DFT results

| crystal | system | functional | remark | segregation energy relative to the film center (negative if favorable) [eV per La] |
|---|---|---|---|---|
| unsupported (111) nanosheet comprising 6 cationic layers of m-HfO2 (P21/c) | clean surfaces, 1 substitutional La_Hf and 1 H interstitial in a 49 Å² lateral cell, dopants in the outermost cation layer | LDA on r²SCAN+rVV10 geometries | the same calculation in r2SCAN+rVV10 missed its lab check | -2.677 |
| unsupported (111) nanosheet comprising 6 cationic layers of m-Hf0.5Zr0.5O2 (P21/c) | Hf and Zr in alternate planes, bare, doped with 1 La for Hf and 1 interstitial H per 49 Å² cell, dopants in the outermost cation layer | r²SCAN+rVV10 | this method missed its lab check | -2.783 |
| a free-standing (010) film of 6 cation layers cut from polar orthorhombic (Pca21) ZrO2 | polar axis c, 2×1 cell, bare, doped with 2 La for Zr and 1 O vacancy per 54 Å² cell, dopants in the outermost cation layer | r²SCAN+rVV10 | this method missed its lab check; includes a lasting rearrangement of the host; the doped film is only metastable with the dopants in the middle | -0.617 |